According to DFT (PBEsol), CCrNTi (R3m, #160) (remark: not the ground state) has a magnetization M of 0.39 Bohr magnetons per atom.
According to GFN1-xTB (tight binding), SSeW (Cm, #8) (-1.5% strain applied along the [010] axis) (remark: doubtful) has an average electron effective mass of 0.87 m₀.
According to PBEsol+D3(BJ), ordered GaSe0.5S0.5 (P63mc, #186) ((0001)-plane biaxial strain: -1.5%) has an average volume per atom of 21.4 A^3/atom.
At the MACE-MPA-0 (machine-learned potential) level, Co3GePd3Si2 (Pm, #6) shows a minimum optical phonon frequency ω_min at the Γ point (imaginary modes negative) of 67.35 1/cm.